| compound | symmetry | system | method | result |
|---|---|---|---|---|
| Ta2N | P-31m | P substituting for N (site 2 of 2), 1 in 9 | r²SCAN+SOC | substitutional energy 3.04 eV |
| Cs2ZnCdAs2 | P-4m2 | - | DFT-PBEsol | G_VRH 12.75 GPa; modulus of elasticity (Hill average) 31.64 GPa; mixing energy relative to CsCdAs and CsZnAs in the P4/nmm structure 22.12 meV atom⁻¹; νH 0.240; aggregate compressional wave velocity VP 2.575 km s⁻¹; aggregate shear-wave velocity VS 1.505 km s⁻¹ |
| GaB4As2P2Sb | P1 | - | PET-OMAD-S (machine-learned potential) | aggregate compressional wave velocity VP 6.935 km s⁻¹; aggregate shear-wave velocity VS 4.208 km s⁻¹; θD from the mean sound velocity 562.0 K |
| (0 1 0)-oriented CoCu2Al surface | C2/m | film thickness 5.4 Å | DFT-PBEsol | surface formation energy 2.18 J/m² |